1. zinc-blende ZnSe, ε_[001] = -1.5%, uniaxial: r2SCAN density 5.293 g/cm³, mean distance to the nearest neighbour 2.450 Å, shortest distance from Zn to its first shell of neighbours 2.450 Å, longest distance from Zn to its first shell of neighbours 2.450 Å, mean transverse strain 0.563 % [lab value: unstrained ZnSe (sphalerite, F-43m): density = 5.28 g/cm³]
2. triclinic Au₄S₄I₃Br [P1]: optB88-vdW energy of mixing from AuSBr and AuSI in the P-1 structure 0.831 meV/atom
3. rhombohedral dysprosium orthoaluminate (DyAlO₃) [R3̄c]: PBEsol largest spin moment on one atom 4.832 μB [lab value: DyAlO3 (orthorhombic perovskite, Pnma): ordered moment = 9.2 μB (for Dy)]
4. trigonal In₂GaAlP₄ [P3m1], at 6 GPa: PET-MAD-S 1.6 (machine-learned potential) (remark: without LO-TO splitting) highest zone-center phonon frequency 477 cm⁻¹